With HSE06 (partly with r2SCAN force constants) + T-matrix and Boltzmann transport, we obtain for Zn replacing Al (Zn_Al) in zinc-blende AlSb (q = -1, n_def = 1 × 10²⁰ cm⁻³, no scattering by free carriers) (remark: the same calculation in r2SCAN missed its lab check on dopants that give free carriers) a mean phonon-defect scattering rate from the mass change alone (0.5 THz) of 0.0064 ns⁻¹, a mean phonon-defect scattering rate from the mass change alone (1 THz) of 0.14 ns⁻¹, a mean phonon-defect scattering rate from the mass change alone (1.5 THz) of 1.8 ns⁻¹, a mean phonon-defect scattering rate from the mass change alone (2 THz) of 8.5 ns⁻¹ and a mean phonon-defect scattering rate from the mass change alone (3 THz) of 5.6 ns⁻¹. Calculations on hexagonal MoP with GGA-PBEsol yield a lattice constant a of 3.207 Å and a lattice constant c of 3.173 Å. When it is measured, a = 3.23, c = 3.2 Å (WC type). Calculations on the F-43m phase of GaAs with Ge-for-Ga substitution at 6.25% of the Ga positions (doping level 1.4×10²¹ cm⁻³) (periodic dopants in charge state q = 0, undoped lattice parameters from r2SCAN, w/o SOC) with r²SCAN (remark: the same calculation in HSE06 missed its lab check; the sampled k-points may miss some valleys) yield a rise of the absorption edge (undoped host with as many electrons in jellium) of 0.943 eV, an optical effective mass (undoped host with as many electrons in jellium) of 0.233 m_e and a unscreened plasma energy (undoped host with as many electrons in jellium) of 2.85 eV. With LAK ΔSCF on r2SCAN geometries, we obtain for a Zn atom (neighbours O at 1.96, 1.99 and 2.02 Å; H at 1.70 Å; nearest metal Zn at 2.80 Å; 1.7 Å from the defect) at interstitial H (charge -1; as H on metal; nearest metals Zn at 1.7 Å, Zn at 1.8 Å, Zn at 2.6 Å, Zn at 3.3 Å and Zn at 3.3 Å) in amorphous Ga-Zn oxide (Ga:Zn = 1:5) (remark: not checked against measurements; a learned potential made the glass; usually not the lowest form at this charge; without the cell's charged background, about 0.2 eV higher per unit of positive charge) a core-level Zn 2p binding-energy shift (relative to its element's mean in the defect-free film) of 0.14 eV. With r2SCAN+rVV10, we obtain for the reaction Hf-O + H2 → Hf-H + H-O of one molecule with one Hf-O bond in HfSiO4 with an amorphous structure (averaged over 3 representative bonds) (remark: this method missed its lab check on reaction energies; a learned potential made the glass; the search is unsure in glasses with a metal; at some sites the attacked bond doesn't fully break) a reaction energy (from the free gas and the empty glass, negative if favourable) of 1.34 eV. With r2SCAN+rVV10, we obtain for MoOF4 adsorbed on hydroxylated monoclinic ZrO2(-111), with 4.5 bridging OH per nm² (1.33 nm² cell) (remark: not checked against measurements; includes a rearrangement of the surface) a molecular adsorption energy (negative if bound) of -3.10 eV. With r2SCAN+rVV10, we obtain for the reaction MoH(C5H5)2* + H2 → MoH2(C5H5)2* + H* (with that H on an atom that held the fragment) on amorphous SiO2 with 4.1 OH per nm², carrying the product of O-H* + MoCp2H2 → O-MoH(C5H5)2* + H2 (1.45 nm² cell) (remark: not checked against measurements; a product has no bond to the surface, and might desorb; one patch of a glass that a learned potential made; other bonds change too; the precursor's own reaction is doubtful; the slab has a lower form) a reaction energy (from the separated reactants to the adsorbed products) of -0.31 eV. Calculations on inverse perovskite InTi3C (r2SCAN lattice parameters and atomic positions) with r2SCAN+SOC + Boltzmann transport with a constant relaxation time (remark: the same calculation in r2SCAN missed its lab check on Hall coefficients for a constant mean free path) yield an ordinary weak-field Hall coefficient at 295 K (negative if electron-like) of 1.97 ×10⁻¹⁰ m³/C. With r2SCAN+rVV10, we obtain for the reaction SiH2Cl2(g) → SiH2Cl* + Cl* (dissociative adsorption; SiH2Cl goes to the Ge atom and Cl to the Si atom) at the two atoms of one dimer (bare Si and bare Ge) on otherwise H-covered Si0.5Ge0.5(001)-2×1, strained to the lattice of Si (−2.0%) (2.36 nm² cell) (remark: not checked against measurements; one random arrangement of the alloy) an adsorption energy before reaction (negative if bound) of -0.40 eV and a reaction energy (from the separated reactants to the product) of -2.10 eV. Calculations on the reaction O-AlMe(OiPr)* → O-AlMe(OH)* + MeCH=CH2 (alkene elimination; following O-H* + AlMe2(OiPr) → O-AlMe(OiPr)* + CH4; the grafted Al is bonded to one O and one OH of the surface) on hydroxylated α-Al2O3 substrate, (0001) face, bridging OH site density 15.3 nm⁻² (periodic surface cell, 1.37 nm²) with r2SCAN+rVV10 (remark: not checked against measurements) yield an activation barrier of 2.08 eV and a reverse barrier (from the adsorbed products) of 1.62 eV. Calculations on the Au–Au pair (neutral atoms, isolated) (most stable electronic state found within the spin-unrestricted approach) with scalar-relativistic Hartree-Fock (remark: unlike r2SCAN's) yield a net number of unpaired spins (1.3 Å apart) of 4. Calculations on tetrakis(dimethylamido)hafnium adsorbed on a full inhibitor layer of aniline (bound by aniline + OH* → C6H6N* + H2O; 4.2 per nm²) on a-HfO2 with an OH site density of 6.7 sites/nm² (simulation cell cross-section 1.19 nm²) with r2SCAN+rVV10 (remark: one patch of a glass that a learned potential made) yield a shortest distance from the molecule's Hf to an inhibitor's H of 3.04 Å, a height of the precursor's Hf above the undisturbed layer's top heavy atom of 1.4 Å and a net Bader charge of the adsorbed molecule of 0.01 e. With DD-r2SCAN, we obtain for the O–H complex (O_i–H_i) in monoclinic indium gallium zinc oxide (InGaZnO4) [P2/m, No. 10] (ordered cation arrangement, net magnetization 0 μB (q = +1), 1 μB (q = 0), local-minimum rather than ground-state structure for q = +1) (remark: a lower electronic state was found; one charge is never the lowest (negative U); one vibration describes it poorly; from an extrapolated curve; such barriers missed their lab check, and real ones can be far lower) a classical capture barrier from the configuration-coordinate curves (electron capture at charge +1) of 0.88 eV, a Marcus capture barrier (electron capture at charge +1) of 0.39 eV and a Marcus capture barrier (hole capture at charge 0) of 0.08 eV. With RPBE//rev-vdW-DF2, we obtain for the reaction Ru(PhEt)(chd)* → Ru(PhEt)* + chd* on Ru(0001) precovered with 5.0 O per nm² (1.59 nm² cell, PhEt: ethylbenzene, chd: 1,3-cyclohexadiene) (remark: DFT didn't follow the whole path; the reactant is unbound in this method, so this means little) an activation barrier from the adsorbed reactant of 4.35 eV. With optB88-vdW//rev-vdW-DF2, we obtain for the bond scission of adsorbed PF2O that gives PFO* and F* on iridium (111) (remark: not checked against measurements) a reaction energy (each species adsorbed separately) of 0.73 eV. Calculations on the gas-phase dissociative ionization e⁻ + RhCp(CNMe) → Rh(CNMe)⁺ + Cp + 2 e⁻ (CNMe: methyl isocyanide) with r2SCAN-D4//ωB97X-D3(BJ) (remark: not checked against measurements; a ground state's spin is unsure) yield a thermochemical threshold energy at 0 K of 9.73 eV. With r2SCAN+rVV10, we obtain for trifluoroacetylacetone (enol) adsorbed on hydroxylated anatase TiO2(001), with 4.7 terminal OH per nm² (not dissociated, surface concentration 0.78E14 cm-2) (remark: not checked against measurements; the real surface's reconstruction is left out) an adsorption energy (negative if bound) of -0.91 eV. Calculations on the aqueous conversion of [Ru(C4H4O5)(H2O)4]⁺ (octahedral, doublet, ligand bound by 1 alcohol O and 1 carboxyl O, protonated at carboxyl O) to [Ru(C4H5O5)(OH)(H2O)4]⁺ (octahedral, doublet, ligand bound by 1 carboxyl O, protonated at alcohol O and carboxyl O) (balanced by liquid water; ligand, in any protonation state: L-malate) with r2SCAN-D4/SMD//B3LYP-D4 with no outer waters (remark: not checked against measurements) yield a standard Gibbs energy change at 25 °C of 23.7 kJ/mol. Calculations on a single Sn-for-B substitution adjacent to adsorbed atomic hydrogen in a monolayer of hexagonal BN in vacuum with r2SCAN+rVV10 (remark: such values missed their lab check) yield a transition level above valence band (0/-1) of 4.31 eV and a transition level relative to the vacuum level (0/-1) of -1.73 eV. With r2SCAN+rVV10//rev-vdW-DF2, we obtain for CCHCHCC* → CHCC* + CHC* on Al/Co-terminated CoAl(110) (remark: not checked against measurements; the slab's lower magnetic state isn't used) a reaction energy (each species adsorbed separately) of 0.87 eV. Calculations on an In atom (bonded to 4 O and 1 H; to 5 O without the defect; 1.94 Å from the defect) at an O vacancy holding two H (charge 0; as two H on metals; the missing O was bonded to 4 In; nearest metals In at 2.2 Å, In at 2.2 Å, In at 2.2 Å, In at 2.3 Å and In at 3.7 Å) in amorphous In-Ga-Zn oxide (In:Ga:Zn = 4:1:1) with r²SCAN (remark: not checked against measurements; a learned potential made the glass; includes a lasting rearrangement of the glass; with the core hole its sign may differ) yield an initial-state In 1s binding-energy shift (relative to its element's mean in the defect-free film) of 0.53 eV and an initial-state In 1s binding-energy shift (relative to the same atom without the defect) of 0.47 eV. Calculations on the transition state for diffusion of F into the Al-terminated γ-TiAl(110) surface (indices of the four-atom cell, 1.5 F atoms/nm², between its most stable site up to 2.15 Å deep and that 2.15 to 5 Å deep) with rev-vdW-DF2 yield a largest displacement of a host atom of 0.49 Å and a strain energy of the host lattice of 1.27 eV. Calculations on the band of the antisymmetric deformation of CH3 bonded to Si (6 modes per cell) at the reacting site after the step Si-H* + SiMe3Cl → Si-SiMe3* + HCl on Si(100)-(2×1):H with one H bonded to each Si of every dimer (supercell cross-section 1.2 nm²) with rev-vdW-DF2 (remark: the product may have lower forms) yield a harmonic wavenumber (intensity-weighted mean) of 1400 cm-1. With r²SCAN, we obtain for interstitial Pt in Ti5Si3 [P63/mcm] (remark: a lower electronic state may exist) a magnetic moment of Pt of 0.0 μB, a relaxation volume of 19.1 Å³, a shortest Pt-Ti distance of 2.30 Å and a shortest Pt-Si distance of 2.90 Å.